Crystal  Symmetry  Functional  Result
tetragonal Ru₂Sc₃Li  P4/mmm  r2SCAN  3d orbital population per Sc atom (occupied states) 1.8; occupied Sc 3d band centre relative to EF -1.74 eV; 4d orbital population per Ru atom (occupied states) 7.6; occupied Ru 4d band centre relative to EF -1.97 eV
trigonal NpMgPbO₆  P3̄1c  r2SCAN  6s orbital population per Pb atom (occupied states) 1.0; Pb 6s-band center vs. VBM (occupied states) -7.47 eV; 6p orbital population per Pb atom (occupied states) 0.8; Pb 6p-band center vs. VBM (occupied states) -4.16 eV; 6d orbital population per Np atom (occupied states) 1.6; Np 6d-band center vs. VBM (occupied states) -3.78 eV
hexagonal Al₂AuPdTi₂  P6̄m2  r2SCAN  3p orbital population per Al atom (occupied states) 2.6; occupied Al 3p band centre relative to EF -3.22 eV
tetragonal BiAg₂Mg₂  P4/mbm  r2SCAN  4d orbital population per Ag atom (occupied states) 9.9; occupied Ag 4d band centre relative to EF -5.40 eV; 6s orbital population per Bi atom (occupied states) 1.9; occupied Bi 6s band centre relative to EF -11.21 eV; 6p orbital population per Bi atom (occupied states) 3.9; occupied Bi 6p band centre relative to EF -3.24 eV
tetragonal InPdAgF₆  P4₂nm  r2SCAN  5p orbital population per In atom (occupied states) 0.5; In 5p-band center vs. VBM (occupied states) -5.33 eV; 2p orbital population per F atom (occupied states) 5.6; F 2p-band center vs. VBM (occupied states) -4.41 eV
orthorhombic VLiRb₂Te₄  Fddd  r²SCAN+rVV10  4p orbital population per Rb atom (occupied states) 6.0; Rb 4p-band center vs. VBM (occupied states) -11.14 eV; 3d orbital population per V atom (occupied states) 3.8; V 3d-band center vs. VBM (occupied states) -1.94 eV; 5s orbital population per Te atom (occupied states) 1.8; Te 5s-band center vs. VBM (occupied states) -10.25 eV
triclinic C₈H₁₂Br₂N₅ORe  P1̄  r²SCAN+rVV10  2p orbital population per N atom (occupied states) 3.5; N 2p-band center vs. VBM (occupied states) -5.91 eV; 1s orbital population per H atom (occupied states) 0.6; H 1s-band center vs. VBM (occupied states) -6.75 eV; 4p orbital population per Br atom (occupied states) 5.5; Br 4p-band center vs. VBM (occupied states) -2.32 eV
monoclinic MoBa₂F₈  C2/m  r²SCAN+U  5p orbital population per Ba atom (occupied states) 5.9; Ba 5p-band center vs. VBM (occupied states) -10.47 eV; 4d orbital population per Mo atom (occupied states) 3.4; Mo 4d-band center vs. VBM (occupied states) -3.92 eV; 2p orbital population per F atom (occupied states) 5.7; F 2p-band center vs. VBM (occupied states) -3.77 eV
orthorhombic Bi₅Rh₃La₂  Cmc2₁  r²SCAN+rVV10  5d orbital population per La atom (occupied states) 2.2; occupied La 5d band centre relative to EF -2.85 eV; 4f orbital population per La atom (occupied states) 0.2; occupied La 4f band centre relative to EF -1.90 eV; 4d orbital population per Rh atom (occupied states) 8.5; occupied Rh 4d band centre relative to EF -2.51 eV
hexagonal SnCuLa  P6₃/mmc  r2SCAN  5d orbital population per La atom (occupied states) 2.0; occupied La 5d band centre relative to EF -2.31 eV; 4f orbital population per La atom (occupied states) 0.2; occupied La 4f band centre relative to EF -1.56 eV; 3d orbital population per Cu atom (occupied states) 9.7; occupied Cu 3d band centre relative to EF -3.09 eV
trigonal InSbCl₆  P3  r²SCAN+rVV10  3p orbital population per Cl atom (occupied states) 5.4; Cl 3p-band center vs. VBM (occupied states) -2.49 eV
monoclinic Fe₂La₂P₂N  C2/m  r2SCAN  5d orbital population per La atom (occupied states) 2.0; occupied La 5d band centre relative to EF -3.19 eV; 4f orbital population per La atom (occupied states) 0.2; occupied La 4f band centre relative to EF -2.38 eV; 3d orbital population per Fe atom (occupied states) 6.6; occupied Fe 3d band centre relative to EF -3.21 eV